Task: estimate the EV93 result for Pb3Ge3Si2 (R3m) (lattice fixed to that of Sn3Ge3Si2).
Answer: average DOS within approximately ±0.2 eV of the Fermi level 0.264 states/eV per atom

Q: What does GAM give for YAgSeTe (R-3m) (lattice fixed to that of LaAgSeTe)?
A: The electron effective mass m* is 0.66 mₑ.

Task: estimate the MGGAC result for CrFe2Al intermetallic (P4/mmm).
Answer: average DOS within approximately ±0.2 eV of the Fermi level 0.990 states/eV per atom and average Fermi velocity 2.124 10⁵ m/s

Task: estimate the PBEsol+DMFT result for Mn2IrCo2PdGa2 (P-4m2) (+2.4% (001) biaxial strain, out-of-plane dimension fixed).
Answer: maximum PM-phase persistent d-shell moment 3.752 Bohr magnetons and max. instantaneous d moment 3.881 Bohr magnetons

Task: estimate the OFR2 result for Rh3Al (Pmmn).
Answer: average DOS within approximately ±0.2 eV of the Fermi level 0.870 states/eV per atom

Task: estimate the HISS result for As2OS2 (P4/nmm) (remark: doubtful: the gap is so narrow that the bands may be inverted).
Answer: electron effective mass m* 0.03 mₑ

Q: What does PBEsol give for Cr3FeCo4 intermetallic (I4/mmm) (+1.5% (001) biaxial strain) (remark: doubtful)?
A: The average volume per atom is 10.6 Å³ per atom.

Q: What does r2SCAN give for scandium indium gallium nitride (Sc4InGa2N7) (R-3m) (at 4.5 gigapascals)?
A: The calculated E_g is 1.33 eV.